Simulation summary

WC gives LiHg3 [P63/mmc] (+1.2% biaxial strain in the (0001) plane) a DOS within ~0.2 eV of EF of 0.286 states/eV per atom.

WC predicts that a nanosheet of Nb2SeTe3 (+1.6% uniaxial strain along a shortest lattice vector) has a DOS within ~0.2 eV of EF of 0.887 states/eV per atom.

GFN1-xTB (tight binding) gives WZrS3Se [P3m1] (+1.2% biaxial strain in the (0001) plane) (remark: doubtful: it relaxed to a cell whose proportions differ from the given one's by over 8%) a DOS within ~0.2 eV of EF of 0.206 states/eV per atom, a strain energy of 3.331 meV/atom and an average in-plane stress (tensile positive) of 2.187 GPa.

DFT-PBE predicts that YRu3SnSi [P-6m2] (+2.4% biaxial strain in the (0001) plane) has a DOS within ~0.2 eV of EF of 1.012 states/eV per atom, a spin polarisation near the Fermi level of -15.20 %, a maximum site-projected spin moment of 0.175 μB, a strain energy of 13.60 meV/atom and an average in-plane stress (tensile positive) of 4.648 GPa.

revPBE+D3(BJ) predicts that Ge2SiC [P-4m2] has a DOS within ~0.2 eV of EF of 0.044 states/eV per atom.

DFT-PBE gives ZnInAl [P4mm] a DOS within ~0.2 eV of EF of 0.383 states/eV per atom.

DFT-PBE predicts that Pt3Ag [Cmmm] (-1.5% uniaxial strain along [001]) has a DOS within ~0.2 eV of EF of 0.856 states/eV per atom.

DFT-PBEsol gives LaZn2 [Imma] (+1.6% biaxial strain in the (001) plane) a DOS within ~0.2 eV of EF of 0.758 states/eV per atom, a strain energy of 2.581 meV/atom and an average in-plane stress (tensile positive) of 1.328 GPa.

DFT-PBE predicts that calcite-type vanadium borate (+2.4% biaxial strain in the (0001) plane, other dimensions held) has a DOS within ~0.2 eV of EF of 0.431 states/eV per atom, a spin polarisation near the Fermi level of 100 % and a maximum site-projected spin moment of 1.923 μB.

DFT-PBE gives Co3Cu3Sn2 [Pmm2] (+1.2% uniaxial strain along [100]) a DOS within ~0.2 eV of EF of 0.915 states/eV per atom, a spin polarisation near the Fermi level of -46.41 % and a maximum site-projected spin moment of 1.080 μB.

RPBE predicts that bcc tantalum metal has a DOS within ~0.2 eV of EF of 1.373 states/eV per atom and a Fermi-surface average of vF of 5.720 10⁵ m/s.

vdW-DF2 gives NbMoRh6 [P-6m2] a DOS within ~0.2 eV of EF of 0.766 states/eV per atom.